Relaxed structures from a DFT study of these cases:
- In on Si's site with added H near the interface of Si3N4 on Si(001)
- In on Si's site near the interface of Si3N4 on Si(001)

They can include metastable forms and reference structures, such as a clean host or a free molecule. Learned potentials proposed many of the starting structures, and made any amorphous part.

A periodic cell (H18InN72Si162, charge +1), relaxed in r2SCAN:
253
Lattice="11.5491 0 0 0 11.5491 0 0.5542 0.4135 28.1478" pbc="T T T"
N 6.867 3.532 0.03
Si 6.565 8.953 0.036
N 11.412 5.023 0.105
N 6.569 10.642 0.13
H 0.098 5.997 0.257
N 4.041 3.928 0.469
N 4.162 0.224 0.578
Si 9.722 0.455 0.795
Si 9.927 4.555 0.975
Si 9.721 8.47 0.965
Si 2.485 3.451 1.143
Si 5.644 3.795 1.211
Si 2.554 11.52 1.236
Si 2.813 7.723 1.321
Si 5.651 11.414 1.411
Si 5.211 7.835 1.536
Si 9.968 2.366 2.221
Si 2.128 5.661 2.34
Si 9.77 6.391 2.375
Si 5.884 5.808 2.5
Si 9.63 10.201 2.486
Si 5.996 1.915 2.577
Si 2.161 9.631 2.574
Si 2.27 1.803 2.709
Si 5.712 9.673 2.927
Si 8.037 2.16 3.722
Si 0.187 6.047 3.689
Si 0.204 2.145 3.786
Si 7.872 6.046 3.759
Si 0.096 9.883 3.759
Si 3.968 5.766 3.882
Si 7.817 9.852 3.945
Si 4.15 1.927 4.054
Si 3.836 9.735 4.216
Si 0.182 4.108 5.107
Si 7.927 4.078 5.11
Si 0.17 7.921 5.127
Si 0.163 0.222 5.19
Si 7.891 0.269 5.222
Si 7.846 7.884 5.225
Si 4.046 3.924 5.3
Si 3.953 7.693 5.311
Si 4.003 0.117 5.492
Si 9.825 4.058 6.506
Si 9.805 7.855 6.515
Si 9.806 0.174 6.59
Si 2.062 4.031 6.558
Si 6.022 4.029 6.554
Si 2.02 7.848 6.599
Si 5.931 7.835 6.589
Si 2.009 0.2 6.682
Si 6.012 0.181 6.679
Si 9.808 2.147 7.903
Si 2.054 5.934 7.948
Si 9.805 5.959 7.908
Si 9.809 9.752 7.917
Si 5.975 2.141 7.97
Si 2.035 2.151 7.976
Si 5.966 5.927 7.952
Si 5.973 9.748 7.963
Si 2.067 9.765 7.963
Si 7.907 2.142 9.304
Si 4.005 2.154 9.279
Si 11.678 2.154 9.333
Si 4.007 5.961 9.274
Si 7.893 5.956 9.293
Si 11.693 5.959 9.304
Si 7.901 9.707 9.306
Si 11.704 9.727 9.326
Si 4.019 9.761 9.289
Si 4.017 0.176 10.562
Si 11.701 0.162 10.583
Si 7.923 11.695 10.551
Si 3.989 4.07 10.658
Si 7.885 4.066 10.687
Si 11.688 4.09 10.691
Si 4.015 7.843 10.695
Si 7.873 7.811 10.736
Si 11.731 7.822 10.744
Si 5.982 11.708 11.845
Si 2.085 0.185 11.9
Si 2.07 4.129 12.034
Si 5.916 4.094 12.008
Si 9.803 11.664 11.96
Si 9.792 4.072 12.082
Si 2.127 7.836 12.128
Si 5.916 7.807 12.1
Si 9.799 7.78 12.106
Si 6.003 2.072 13.141
Si 2.03 2.126 13.178
Si 9.809 2.056 13.258
Si 2.084 9.873 13.326
Si 5.985 9.851 13.268
Si 9.805 9.756 13.352
Si 2.149 5.933 13.608
Si 5.87 5.893 13.571
Si 9.802 5.914 13.589
Si 7.847 2.009 14.522
Si 11.741 2.036 14.581
Si 4.06 10.05 14.575
Si 7.866 9.731 14.677
Si 11.722 9.781 14.714
In 4.024 2.292 14.753
Si 7.809 5.835 14.916
Si 11.767 5.927 14.984
Si 4.026 5.936 15.16
Si 7.86 11.712 15.917
Si 4.137 8.252 15.975
Si 11.662 11.737 16.003
Si 7.851 3.733 16.074
Si 11.73 3.798 16.094
Si 7.782 7.855 16.142
Si 11.849 7.98 16.246
Si 4.071 11.756 16.201
Si 3.981 3.921 16.712
H 9.61 9.784 17.126
Si 9.7 0.68 17.279
Si 9.799 3.161 17.278
Si 9.748 8.298 17.312
Si 2.371 8.69 17.404
Si 6.061 11.668 17.444
Si 2.014 11.796 17.42
Si 5.931 8.528 17.485
Si 6.16 3.23 17.668
Si 1.819 3.342 17.758
N 6.166 10.107 18.229
N 2.088 10.252 18.266
N 6.291 1.55 18.468
N 1.635 1.654 18.483
N 2.779 7.448 18.561
N 5.668 7.355 18.738
H 6.366 6.614 18.765
N 9.812 4 18.87
H 11.595 7.197 18.913
H 6.911 10.052 18.937
N 6.665 4.343 18.962
N 1.332 4.549 18.96
Si 4.189 6.843 19.421
Si 9.93 11.157 19.406
N 4.026 5.112 19.464
N 11.131 9.892 19.453
Si 1.364 7.345 19.558
Si 9.824 8.714 19.622
Si 8.239 4.07 19.68
Si 11.333 4.256 19.769
Si 1.241 10.155 19.81
Si 0.789 1.375 20.057
N 8.749 10.08 20.126
N 10.674 0.879 20.217
Si 6.431 1.69 20.231
Si 5.384 4.311 20.206
Si 2.475 4.906 20.284
H 10.053 1.661 20.395
N 7.842 2.619 20.62
N 1.642 8.745 20.567
N 5.12 2.712 20.71
N 0.512 2.931 20.663
N 1.756 6.347 20.837
N 1.595 11.545 20.817
H 4.011 10.256 20.879
N 9.302 7.763 20.992
N 8.406 5.049 21.095
H 6.131 8.656 21.058
N 4.172 7.188 21.195
N 10.961 5.072 21.279
N 6.002 0.565 21.514
Si 2.594 7.739 21.544
H 6.529 5.804 21.621
Si 8.355 9.217 21.608
N 5.794 5.111 21.684
Si 9.604 6.153 21.69
N 6.63 9.219 21.746
N 3.099 4.382 21.827
N 3.997 10.399 21.89
Si 8.312 3.589 22.001
Si 11.258 3.489 22.053
Si 4.895 1.799 22.163
Si 4.296 5.714 22.224
Si 2.663 11.478 22.238
Si 5.709 10.574 22.298
N 3.181 1.58 22.369
N 9.796 2.775 22.389
H 11.605 8.771 22.497
Si 2.515 3.11 22.845
H 11.034 11.573 22.804
N 11.318 7.975 23.055
N 2.423 8.082 23.13
N 0.83 3.042 23.224
N 8.975 9.541 23.236
N 9.297 6.42 23.424
N 8.002 3.809 23.713
N 5.45 2.037 23.821
Si 9.828 8.085 23.834
N 2.107 10.841 23.814
N 10.901 11.525 23.814
N 8.231 0.944 23.861
Si 9.114 2.413 23.909
N 4.225 5.952 23.929
Si 1.113 7.431 23.94
N 6.06 10.825 24.009
N 1.364 5.789 24.097
Si 9.237 11.082 24.179
H 4.442 7.922 24.255
Si 2.679 9.25 24.329
Si 6.597 0.883 24.446
N 3.089 3.53 24.385
H 0.598 5.273 24.52
Si 8.398 5.328 24.481
N 4.311 8.824 24.705
Si 11.99 2.742 24.846
Si 2.831 5.204 24.752
Si 0.807 11.539 24.777
N 7.049 6.302 24.893
Si 5.502 5.64 25.025
N 10.283 2.509 25.082
Si 4.475 2.797 25.073
N 1.415 8.432 25.337
Si 5.568 9.771 25.291
N 1.3 1.484 25.538
N 10.106 8.395 25.56
N 5.248 4.138 25.799
N 11.952 4.083 25.909
N 8.821 10.838 25.859
N 9.121 4.89 26.016
N 6.587 1.009 26.193
N 11.894 10.713 26.15
N 3.934 1.73 26.318
Si 10.311 3.726 26.253
N 6.993 8.841 26.288
Si 11.671 9.034 26.265
Si 8.829 9.226 26.355
N 2.82 5.338 26.495
Si 6.776 7.075 26.45
N 4.764 10.576 26.534
N 5.201 6.519 26.582
Si 2.314 1.715 26.939
Si 5.046 0.634 27.001
H 4.04 10.04 26.993
Si 8.012 11.939 27.03
Si 4.448 5.061 27.075
Si 1.423 4.574 27.162
H 10.259 3.267 27.641
Si 8.588 5.087 27.681
N 7.795 6.586 27.701
Si 12.007 11.072 27.826
N 9.044 1.33 27.904
N 2.062 3.177 27.942
H 2.981 8.316 28.039
N 11.613 9.245 28.034
N 2.044 11.882 27.998
H 7.756 2.977 28.112
H 8.395 7.314 28.077
N 8.849 9.004 28.067

A periodic cell (H18InN72Si162, charge +1), relaxed in r2SCAN:
253
Lattice="11.5491 0 0 0 11.5491 0 0.5542 0.4135 28.1478" pbc="T T T"
N 6.864 3.539 0.026
Si 6.569 8.961 0.045
N 11.409 5.038 0.084
N 6.573 10.649 0.13
H 0.108 6.006 0.248
N 4.04 3.942 0.459
N 4.166 0.239 0.576
Si 9.724 0.472 0.782
Si 9.933 4.573 0.977
Si 9.723 8.476 0.97
Si 2.483 3.47 1.137
Si 5.641 3.811 1.205
Si 2.559 11.532 1.237
Si 2.815 7.743 1.307
Si 5.655 11.43 1.41
Si 5.208 7.852 1.537
Si 9.975 2.388 2.203
Si 2.128 5.68 2.318
Si 9.775 6.41 2.366
Si 5.883 5.826 2.486
Si 9.632 10.228 2.465
Si 5.997 1.937 2.568
Si 2.169 9.652 2.562
Si 2.272 1.823 2.699
Si 5.713 9.696 2.921
Si 8.042 2.198 3.703
Si 0.194 6.087 3.674
Si 7.869 6.08 3.742
Si 0.104 9.92 3.736
Si 0.206 2.183 3.77
Si 3.965 5.799 3.863
Si 7.823 9.884 3.927
Si 4.151 1.962 4.043
Si 3.838 9.764 4.207
Si 0.186 4.149 5.086
Si 7.93 4.119 5.09
Si 0.181 7.963 5.099
Si 0.17 0.258 5.162
Si 7.891 0.308 5.193
Si 7.847 7.921 5.2
Si 4.048 3.962 5.281
Si 3.952 7.727 5.29
Si 4.005 0.153 5.474
Si 2.064 4.076 6.537
Si 6.023 4.077 6.532
Si 9.828 4.117 6.484
Si 9.813 7.907 6.48
Si 9.81 0.23 6.553
Si 2.024 7.889 6.579
Si 5.931 7.879 6.564
Si 2.011 0.245 6.658
Si 6.017 0.228 6.654
Si 5.981 2.191 7.944
Si 9.812 2.201 7.864
Si 2.054 5.981 7.927
Si 5.971 5.981 7.926
Si 9.816 6.031 7.88
Si 2.067 9.809 7.936
Si 5.976 9.796 7.934
Si 9.809 9.807 7.869
Si 2.035 2.197 7.951
Si 4.009 2.205 9.248
Si 4.01 6.012 9.249
Si 7.919 2.203 9.266
Si 11.676 2.208 9.299
Si 7.899 6.032 9.259
Si 11.7 6.016 9.286
Si 4.021 9.836 9.259
Si 7.908 9.789 9.265
Si 11.697 9.798 9.28
Si 7.923 0.216 10.523
Si 11.685 0.215 10.547
Si 4.016 0.242 10.553
Si 3.998 4.119 10.629
Si 7.923 4.145 10.629
Si 11.676 4.14 10.659
Si 4.016 7.912 10.653
Si 7.897 7.9 10.696
Si 11.71 7.902 10.704
Si 5.99 0.274 11.822
Si 2.063 0.269 11.86
Si 5.962 4.167 11.923
Si 9.799 11.706 11.927
Si 2.063 4.168 11.981
Si 5.922 7.98 12.043
Si 9.797 4.097 12.062
Si 9.799 7.812 12.092
Si 2.119 7.987 12.064
Si 6.069 2.188 13.138
Si 9.804 2.081 13.247
Si 1.963 2.178 13.186
Si 9.795 9.793 13.316
Si 2.084 9.998 13.334
Si 5.968 10.003 13.289
Si 5.982 6.005 13.422
Si 2.061 6.034 13.473
Si 9.811 5.924 13.579
Si 7.888 2.023 14.517
In 4.03 2.54 14.541
Si 11.691 2.043 14.576
Si 4.043 6.455 14.649
Si 4.042 10.406 14.603
Si 7.874 9.765 14.657
Si 11.698 9.801 14.683
Si 7.818 5.845 14.915
Si 11.774 5.93 14.993
Si 4.129 8.495 15.939
Si 7.859 11.721 15.927
Si 11.629 11.729 15.992
Si 7.845 3.719 16.084
Si 11.761 3.774 16.116
Si 7.788 7.873 16.107
Si 11.833 7.993 16.214
Si 4.026 0.502 16.478
Si 3.997 3.038 17.004
H 9.613 9.789 17.142
Si 9.697 0.678 17.309
Si 9.802 3.162 17.293
Si 9.742 8.299 17.304
Si 2.329 8.656 17.393
Si 5.945 8.492 17.452
Si 6.128 11.622 17.512
Si 1.897 11.732 17.48
Si 6.278 3.027 17.757
Si 1.731 3.127 17.852
N 6.163 10.04 18.243
N 2.043 10.186 18.286
N 2.763 7.383 18.504
N 6.526 1.41 18.581
N 1.413 1.506 18.573
H 6.323 6.512 18.635
N 5.638 7.266 18.637
N 9.804 3.969 18.898
H 11.594 7.126 18.877
N 6.682 4.25 18.97
N 1.332 4.424 18.98
H 6.893 9.975 18.969
N 4.027 5.027 19.411
Si 4.174 6.765 19.365
Si 1.36 7.28 19.527
N 11.089 9.869 19.483
Si 9.874 11.129 19.457
Si 9.788 8.683 19.624
Si 8.248 4.031 19.733
Si 11.32 4.196 19.803
Si 1.203 10.097 19.837
N 8.685 10.026 20.113
Si 0.66 1.28 20.168
Si 5.374 4.224 20.186
Si 6.499 1.617 20.317
Si 2.488 4.833 20.263
N 10.557 0.785 20.405
N 1.627 8.67 20.542
H 9.944 1.559 20.646
N 5.13 2.621 20.692
N 7.853 2.607 20.711
N 0.444 2.863 20.707
N 1.769 6.279 20.796
H 4.019 10.23 20.885
N 1.54 11.468 20.874
N 9.291 7.735 20.998
N 8.403 5.042 21.125
N 4.171 7.128 21.146
H 6.091 8.57 21.136
N 10.965 5.053 21.292
Si 2.592 7.679 21.523
N 6.021 0.508 21.568
H 6.535 5.725 21.574
Si 8.333 9.177 21.621
N 5.788 5.045 21.65
Si 9.613 6.139 21.709
N 3.109 4.324 21.808
N 6.611 9.162 21.784
N 3.992 10.366 21.897
Si 11.249 3.486 22.095
Si 8.298 3.603 22.066
Si 4.885 1.747 22.173
Si 4.304 5.664 22.202
Si 5.701 10.523 22.336
Si 2.651 11.432 22.258
N 3.17 1.536 22.371
N 9.785 2.805 22.456
H 11.603 8.763 22.503
H 11.032 11.557 22.809
Si 2.513 3.071 22.851
N 11.315 7.955 23.044
N 2.427 8.053 23.108
N 0.832 3.019 23.243
N 8.976 9.527 23.235
N 9.309 6.405 23.44
N 5.446 2.013 23.821
N 7.976 3.806 23.769
Si 9.832 8.075 23.843
N 2.112 10.809 23.83
N 10.905 11.514 23.82
N 8.228 0.934 23.869
N 4.239 5.928 23.902
Si 1.113 7.405 23.926
Si 9.098 2.409 23.961
N 6.058 10.797 24.033
N 1.372 5.762 24.07
Si 9.241 11.073 24.184
H 4.453 7.9 24.26
Si 2.679 9.215 24.327
N 3.101 3.513 24.376
Si 6.592 0.861 24.451
H 0.616 5.248 24.514
Si 8.405 5.328 24.512
Si 2.841 5.187 24.735
N 4.311 8.802 24.707
Si 0.813 11.524 24.784
Si 11.982 2.723 24.863
N 7.057 6.307 24.899
Si 5.511 5.635 25.018
N 10.277 2.49 25.123
Si 4.484 2.787 25.075
N 1.411 8.402 25.325
Si 5.561 9.75 25.317
N 1.305 1.471 25.541
N 10.108 8.39 25.563
N 5.252 4.135 25.792
N 11.955 4.081 25.901
N 8.824 10.833 25.862
N 9.137 4.895 26.037
N 6.583 1.002 26.192
N 11.909 10.694 26.153
N 3.936 1.726 26.318
Si 10.321 3.726 26.278
N 6.989 8.839 26.296
Si 11.679 9.018 26.27
Si 8.831 9.222 26.361
N 2.821 5.336 26.474
Si 6.772 7.076 26.457
N 4.752 10.568 26.545
N 5.195 6.519 26.566
Si 2.318 1.715 26.942
Si 5.045 0.629 27.005
H 4.031 10.039 27.018
Si 8.014 11.942 27.031
Si 4.446 5.063 27.064
Si 1.425 4.579 27.153
H 10.298 3.282 27.669
Si 8.59 5.094 27.697
N 7.79 6.588 27.706
Si 12.013 11.071 27.827
N 9.045 1.346 27.889
N 2.063 3.185 27.934
H 2.991 8.348 28.025
N 11.618 9.239 28.037
N 2.048 11.885 27.999
H 7.755 2.983 28.114
H 8.382 7.321 28.087
N 8.85 9.003 28.069

A periodic cell (H18InN72Si162, charge +1), relaxed in HSE06:
253
Lattice="11.5491 0 0 0 11.5491 0 0.5542 0.4135 28.1478" pbc="T T T"
N 6.87 3.532 0.034
Si 6.564 8.949 0.043
N 11.416 5.012 0.1
N 6.554 10.636 0.12
H 0.101 5.983 0.257
N 4.049 3.943 0.461
N 4.161 0.23 0.569
Si 9.714 0.458 0.799
Si 9.935 4.552 0.985
Si 9.723 8.472 0.968
Si 2.495 3.467 1.143
Si 5.648 3.804 1.214
Si 2.556 11.527 1.237
Si 2.825 7.733 1.341
Si 5.646 11.418 1.41
Si 5.216 7.839 1.558
Si 9.97 2.369 2.22
Si 2.135 5.666 2.336
Si 9.781 6.394 2.369
Si 5.892 5.811 2.505
Si 9.637 10.213 2.478
Si 5.994 1.922 2.577
Si 2.176 9.651 2.578
Si 2.275 1.813 2.705
Si 5.718 9.689 2.93
Si 8.038 2.171 3.724
Si 0.197 6.063 3.689
Si 0.207 2.159 3.786
Si 7.88 6.059 3.761
Si 0.109 9.901 3.757
Si 3.972 5.78 3.88
Si 7.828 9.866 3.946
Si 4.151 1.941 4.058
Si 3.845 9.751 4.223
Si 0.188 4.124 5.103
Si 7.933 4.094 5.11
Si 0.184 7.94 5.116
Si 0.17 0.236 5.191
Si 7.898 0.283 5.225
Si 7.852 7.9 5.221
Si 4.051 3.941 5.299
Si 3.955 7.71 5.304
Si 4.009 0.136 5.498
Si 9.833 4.081 6.506
Si 9.82 7.876 6.504
Si 9.814 0.195 6.597
Si 2.066 4.049 6.557
Si 6.024 4.05 6.554
Si 2.029 7.862 6.598
Si 5.933 7.853 6.584
Si 2.015 0.217 6.689
Si 6.018 0.2 6.685
Si 9.816 2.175 7.904
Si 5.971 5.954 7.95
Si 9.819 5.991 7.901
Si 9.813 9.761 7.916
Si 2.039 2.173 7.979
Si 5.982 2.167 7.972
Si 2.057 5.954 7.95
Si 2.071 9.776 7.966
Si 5.974 9.764 7.965
Si 4.01 2.178 9.284
Si 7.915 2.178 9.304
Si 11.686 2.179 9.339
Si 4.011 5.98 9.279
Si 7.904 5.995 9.279
Si 11.703 5.976 9.311
Si 7.902 9.729 9.307
Si 11.71 9.742 9.328
Si 4.021 9.787 9.301
Si 7.926 0.176 10.539
Si 4.018 0.207 10.578
Si 11.694 0.175 10.576
Si 4 4.094 10.671
Si 7.906 4.124 10.672
Si 11.698 4.115 10.707
Si 7.869 7.836 10.747
Si 4.015 7.863 10.706
Si 11.733 7.836 10.757
Si 5.996 0.21 11.841
Si 2.07 0.211 11.897
Si 9.799 11.682 11.947
Si 5.949 4.162 11.986
Si 9.798 4.09 12.08
Si 2.085 4.153 12.052
Si 9.797 7.792 12.111
Si 2.133 7.863 12.148
Si 5.906 7.855 12.124
Si 6.095 2.161 13.123
Si 1.968 2.151 13.209
Si 9.81 2.07 13.252
Si 9.794 9.774 13.342
Si 2.075 9.909 13.337
Si 5.979 9.917 13.282
Si 5.877 5.925 13.593
Si 9.799 5.919 13.596
Si 2.138 5.95 13.637
Si 7.896 2.017 14.518
In 4.067 1.998 14.556
Si 11.688 2.025 14.583
Si 4.049 10.139 14.587
Si 7.868 9.747 14.675
Si 11.701 9.793 14.707
Si 7.812 5.843 14.932
Si 11.751 5.927 15.001
Si 4.021 6.003 15.203
Si 7.854 11.722 15.922
Si 4.121 8.325 15.991
Si 11.645 11.732 16.016
Si 7.836 3.725 16.075
Si 11.71 3.779 16.096
Si 7.779 7.87 16.14
Si 11.822 7.991 16.238
Si 4.035 0.269 16.354
H 9.606 9.818 17.148
Si 9.689 0.671 17.296
Si 9.778 3.138 17.297
Si 9.735 8.326 17.315
Si 2.321 8.695 17.393
Si 1.957 11.77 17.448
Si 3.969 4.235 17.457
Si 5.934 8.54 17.469
Si 6.094 11.661 17.457
Si 6.197 3.162 17.709
Si 1.735 3.263 17.791
N 6.186 10.098 18.238
N 2.059 10.227 18.289
N 6.355 1.518 18.505
N 1.567 1.613 18.526
N 2.74 7.409 18.519
N 5.622 7.338 18.692
N 9.79 3.976 18.892
H 6.38 6.683 18.852
H 11.562 7.178 18.869
H 6.956 10.042 18.915
N 6.688 4.316 18.969
N 1.266 4.518 18.952
N 3.996 5.019 19.243
Si 4.148 6.841 19.365
Si 9.914 11.147 19.427
Si 1.327 7.321 19.521
N 11.109 9.879 19.473
Si 9.803 8.706 19.63
Si 8.242 4.053 19.717
Si 11.286 4.229 19.789
Si 1.216 10.133 19.82
Si 0.751 1.343 20.096
N 8.731 10.064 20.134
Si 5.399 4.245 20.175
N 10.645 0.852 20.277
Si 6.451 1.662 20.257
Si 2.394 4.864 20.26
H 10.027 1.621 20.506
N 1.62 8.702 20.54
N 7.83 2.621 20.665
N 5.11 2.67 20.695
N 0.499 2.919 20.681
N 1.718 6.312 20.799
N 1.576 11.513 20.836
H 4.027 10.282 20.87
N 9.291 7.754 21.001
H 6.156 8.698 21.015
N 8.393 5.047 21.122
N 4.115 7.098 21.122
N 10.941 5.057 21.291
N 6.007 0.546 21.526
H 6.521 5.771 21.535
Si 2.554 7.698 21.521
N 5.756 5.112 21.594
Si 8.357 9.209 21.625
Si 9.597 6.153 21.714
N 3.114 4.354 21.752
N 6.63 9.207 21.756
N 4.002 10.393 21.884
Si 8.318 3.588 22.035
Si 11.253 3.487 22.073
Si 4.893 1.767 22.169
Si 4.278 5.681 22.196
Si 2.659 11.457 22.24
Si 5.711 10.558 22.315
N 3.178 1.562 22.351
N 9.795 2.77 22.407
H 11.603 8.755 22.509
Si 2.517 3.091 22.82
H 11.029 11.572 22.813
N 11.318 7.948 23.049
N 2.429 8.063 23.106
N 0.842 3.047 23.223
N 8.985 9.534 23.241
N 9.299 6.416 23.439
N 8.007 3.802 23.735
N 5.453 2.016 23.814
Si 9.833 8.08 23.844
N 2.106 10.828 23.806
N 10.903 11.526 23.822
N 8.236 0.937 23.872
Si 9.119 2.403 23.932
N 4.24 5.931 23.89
Si 1.119 7.417 23.937
N 6.069 10.808 24.014
N 1.386 5.775 24.081
H 4.446 7.92 24.246
Si 9.244 11.075 24.195
N 3.113 3.523 24.342
Si 2.678 9.24 24.315
Si 6.601 0.866 24.453
H 0.634 5.259 24.53
Si 8.408 5.322 24.504
Si 2.849 5.188 24.742
N 4.311 8.823 24.686
Si 12.004 2.743 24.849
Si 0.814 11.539 24.778
N 7.055 6.29 24.895
Si 5.506 5.636 25.016
N 10.3 2.515 25.086
Si 4.481 2.782 25.066
N 1.412 8.431 25.316
Si 5.571 9.759 25.302
N 1.317 1.484 25.528
N 10.11 8.402 25.559
N 5.239 4.136 25.779
N 11.967 4.089 25.898
N 8.815 10.83 25.863
N 9.135 4.887 26.028
N 11.91 10.713 26.148
N 6.584 1.001 26.189
N 3.937 1.722 26.307
Si 10.33 3.727 26.267
N 6.989 8.833 26.285
Si 11.674 9.04 26.263
Si 6.775 7.069 26.45
Si 8.827 9.221 26.363
N 2.827 5.327 26.476
N 4.756 10.57 26.527
N 5.196 6.513 26.554
Si 2.323 1.713 26.944
Si 5.047 0.625 27.002
H 4.047 10.032 27.004
Si 8.008 11.934 27.039
Si 4.451 5.055 27.066
Si 1.433 4.569 27.162
H 10.292 3.25 27.649
Si 8.592 5.084 27.694
N 7.793 6.581 27.697
Si 12.004 11.079 27.828
N 9.04 1.328 27.899
N 2.08 3.18 27.935
N 11.606 9.254 28.024
N 2.043 11.887 27.998
H 7.764 2.979 28.13
H 8.38 7.315 28.081
H 3.004 8.335 28.058
N 8.845 8.995 28.067
